First-principles data

PET-MAD (a learned potential) gives a Σ3(111) GB in Cu with S segregated to the large-volume substitutional site a segregation energy per defect of 0.794 eV, a specific grain-boundary energy of 2.33 J/m^2 and a grain boundary excess volume of 2.62 Å.
PET-MAD (a learned potential) gives the Σ17(410) Cu GB with O_Cu at the loose site a segregation energy per defect of -0.809 eV, a specific grain-boundary energy of 0.465 J/m^2 and a grain boundary excess volume of 0.860 Å.
PET-MAD (a learned potential, grain ang: 16, relaxed ang: 12) gives the Ru (11-23) grain boundary with substitutional S at the tight site a segregation energy per defect of -0.573 eV, a specific grain-boundary energy of 1.28 J/m^2 and a grain boundary excess volume of 0.858 Å.
PET-MAD (a learned potential) predicts that the C-segregated Σ11(332) GB of Cu (2× cell, interstitial position 1) has a segregation energy per defect of -0.909 eV and a grain boundary excess volume of 0.283 Å.
PET-MAD (a learned potential) gives a Σ9(221) grain boundary in Mo with its roomy atom taken out and S for its tight atom a segregation energy per defect of -2.50 eV and a grain boundary excess volume of 0.542 Å.
r²SCAN (our DFT code, relaxing) predicts that the Ru(10-11) GB with C_i at site 2 has a segregation energy per defect of -0.655 eV, a specific grain-boundary energy of -0.205 J/m^2, a grain boundary excess volume of 0.481 Å and an area-specific resistance of 0.7442 fΩ m².
r2SCAN meta-GGA gives the Cu Σ5(100) twist GB containing a vacancy at the expanded site a segregation energy per defect of -0.747 eV, a specific grain-boundary energy of 1.04 J/m^2 and a grain boundary excess volume of 0.428 Å.
LDA (VASP, on a learned potential's structure) gives a (20-21) boundary between ruthenium grains with interstitial oxygen impurities in cavities 1 and 3 a segregation energy per defect of -1.45 eV and a specific grain-boundary energy of -0.838 J/m^2.